Simulation summary

With LAK on r²SCAN geometries, we obtain for F-43m 3C-SiC with N impurities filling 6.25% of the Si sites (N_N = 3.0×10²¹ cm⁻³) (without spin-orbit coupling, r2SCAN cell size and shape kept as before doping, periodically spaced neutral dopants, local point group 3m) (remark: not checked against measurements; the valence band edge is ill-defined) a calculated average minority-spin in-gap impurity band energy relative to the VBM of 0.35 eV, a calculated bottom of the in-gap minority-spin impurity band, measured from the valence band maximum of -0.12 eV, a calculated energy above Ev of the top of the minority-spin impurity band in the band gap of 0.81 eV, a filling fraction of the minority-spin dopant-induced band in the bandgap of 100 %, a dopant (N) contribution to the spin-minority defect band in the gap of 26 % and a contribution from the neighbours of N to the impurity band in the band gap (minority spin) of 27 %.

With r²SCAN, we obtain for 3C-SiC (F-43m) with In on 0.926% of the C sites (4.5×10²⁰ cm⁻³) (periodic array of neutral dopants, at the undoped r2SCAN lattice, no spin-orbit coupling) (remark: not checked against measurements) a calculated average minority-spin in-gap impurity band energy relative to the VBM of 1.48 eV, a calculated bottom of the in-gap minority-spin impurity band, measured from the valence band maximum of 1.42 eV, a calculated energy above Ev of the top of the minority-spin impurity band in the band gap of 1.55 eV, a filling fraction of the minority-spin dopant-induced band in the bandgap of 67 %, a dopant (In) contribution to the spin-minority defect band in the gap of 31 % and a contribution from the neighbours of In to the impurity band in the band gap (minority spin) of 25 %.

With HSE06 on r²SCAN geometries, we obtain for 4H-SiC (P63mc) with In on 2.08% of the Si sites (1.0×10²¹ cm⁻³) (periodic array of neutral dopants, site beside 4 C (hexagonal), at the undoped r2SCAN lattice, site symmetry 3m, no spin-orbit coupling) (remark: not checked against measurements; another form is close in energy, and other methods may prefer it; its carriers are neither clearly free nor bound; the valence band edge is ill-defined) a calculated average minority-spin in-gap impurity band energy relative to the VBM of 0.09 eV, a calculated bottom of the in-gap minority-spin impurity band, measured from the valence band maximum of 0.05 eV, a calculated energy above Ev of the top of the minority-spin impurity band in the band gap of 0.27 eV, a filling fraction of the minority-spin dopant-induced band in the bandgap of 41 %, a dopant (In) contribution to the spin-minority defect band in the gap of 11 % and a contribution from the neighbours of In to the impurity band in the band gap (minority spin) of 29 %.

Calculations on C-doped InP (F-43m, 6.25% of In sites substituted, 1.2×10²¹ cm⁻³) (periodic array of neutral dopants, at the undoped r2SCAN+rVV10 lattice, site symmetry 3m, no spin-orbit coupling) with TASK on r²SCAN geometries (remark: not checked against measurements; another form is close in energy, and other methods may prefer it; the valence band edge is ill-defined) yield a calculated average minority-spin in-gap impurity band energy relative to the VBM of 1.41 eV, a calculated bottom of the in-gap minority-spin impurity band, measured from the valence band maximum of 1.21 eV, a calculated energy above Ev of the top of the minority-spin impurity band in the band gap of 1.48 eV, a filling fraction of the minority-spin dopant-induced band in the bandgap of 0.0 %, a dopant (C) contribution to the spin-minority defect band in the gap of 28 % and a contribution from the neighbours of C to the impurity band in the band gap (minority spin) of 18 %.

With HSE06 on r²SCAN geometries, we obtain for Si:N (Fd-3m, [N] = 9.2×10²⁰ cm⁻³, 1.85% of Si sites) (without spin-orbit coupling, r2SCAN cell size and shape kept as before doping, periodically spaced neutral dopants, local point group 3m) (remark: not checked against measurements; another form is close in energy, and other methods may prefer it) a calculated average minority-spin in-gap impurity band energy relative to the VBM of 1.06 eV, a calculated bottom of the in-gap minority-spin impurity band, measured from the valence band maximum of 0.47 eV, a calculated energy above Ev of the top of the minority-spin impurity band in the band gap of 1.32 eV, a filling fraction of the minority-spin dopant-induced band in the bandgap of 0.0 %, a dopant (N) contribution to the spin-minority defect band in the gap of 10 % and a contribution from the neighbours of N to the impurity band in the band gap (minority spin) of 32 %.

Calculations on P63mc GaN containing 2.7×10²¹ cm⁻³ of Cd_Ga substitutional defects (6.25% of Ga sites) (periodic dopants in charge state q = 0, undoped lattice parameters from r2SCAN, w/o SOC) with r²SCAN (remark: not checked against measurements; its carriers are neither clearly free nor bound; the valence band edge is ill-defined) yield a calculated average minority-spin in-gap impurity band energy relative to the VBM of 0.35 eV, a calculated bottom of the in-gap minority-spin impurity band, measured from the valence band maximum of -0.05 eV, a calculated energy above Ev of the top of the minority-spin impurity band in the band gap of 0.62 eV, a filling fraction of the minority-spin dopant-induced band in the bandgap of 18 %, a dopant (Cd) contribution to the spin-minority defect band in the gap of 16 % and a contribution from the neighbours of Cd to the impurity band in the band gap (minority spin) of 63 %.

With LAK on r²SCAN geometries, we obtain for N-doped SiGe (F-43m, 7.3×10²⁰ cm⁻³, 3.12% of Ge sites substituted) (ordered alloy phase, neutral dopant superlattice, r2SCAN cell parameters of the undoped host, 3m symmetry at the dopant, SOC excluded) (remark: not checked against measurements) a calculated average minority-spin in-gap impurity band energy relative to the VBM of 1.05 eV, a calculated bottom of the in-gap minority-spin impurity band, measured from the valence band maximum of 0.61 eV, a calculated energy above Ev of the top of the minority-spin impurity band in the band gap of 1.21 eV, a filling fraction of the minority-spin dopant-induced band in the bandgap of 0.0 %, a dopant (N) contribution to the spin-minority defect band in the gap of 11 % and a contribution from the neighbours of N to the impurity band in the band gap (minority spin) of 29 %.

Calculations on F-43m 3C-SiC with In impurities filling 3.7% of the Si sites (N_In = 1.8×10²¹ cm⁻³) (periodic dopants in charge state q = 0, undoped lattice parameters from r2SCAN, w/o SOC) with TASK on r²SCAN geometries (remark: not checked against measurements; its carriers are neither clearly free nor bound; the valence band edge is ill-defined) yield a calculated average minority-spin in-gap impurity band energy relative to the VBM of 0.23 eV, a calculated bottom of the in-gap minority-spin impurity band, measured from the valence band maximum of -0.06 eV, a calculated energy above Ev of the top of the minority-spin impurity band in the band gap of 0.49 eV, a filling fraction of the minority-spin dopant-induced band in the bandgap of 54 %, a dopant (In) contribution to the spin-minority defect band in the gap of 15 % and a contribution from the neighbours of In to the impurity band in the band gap (minority spin) of 35 %.

Calculations on 4H-SiC (P63mc) with In on 2.78% of the Si sites (1.3×10²¹ cm⁻³) (periodic array of neutral dopants, site beside 4 C (hexagonal), at the undoped r2SCAN lattice, site symmetry 3m, no spin-orbit coupling) with r²SCAN (remark: not checked against measurements; another form is close in energy, and other methods may prefer it; its carriers are neither clearly free nor bound; the valence band edge is ill-defined) yield a calculated average minority-spin in-gap impurity band energy relative to the VBM of 0.20 eV, a calculated bottom of the in-gap minority-spin impurity band, measured from the valence band maximum of -0.07 eV, a calculated energy above Ev of the top of the minority-spin impurity band in the band gap of 0.39 eV, a filling fraction of the minority-spin dopant-induced band in the bandgap of 25 %, a dopant (In) contribution to the spin-minority defect band in the gap of 14 % and a contribution from the neighbours of In to the impurity band in the band gap (minority spin) of 34 %.

With r²SCAN, we obtain for 3C-SiC:Ga (F-43m, 0.926% of C sites, [Ga] = 4.5×10²⁰ cm⁻³) (periodic dopants in charge state q = 0, undoped lattice parameters from r2SCAN, w/o SOC) (remark: not checked against measurements) a calculated average minority-spin in-gap impurity band energy relative to the VBM of 1.06 eV, a calculated bottom of the in-gap minority-spin impurity band, measured from the valence band maximum of 1.00 eV, a calculated energy above Ev of the top of the minority-spin impurity band in the band gap of 1.12 eV, a filling fraction of the minority-spin dopant-induced band in the bandgap of 67 %, a dopant (Ga) contribution to the spin-minority defect band in the gap of 30 % and a contribution from the neighbours of Ga to the impurity band in the band gap (minority spin) of 25 %.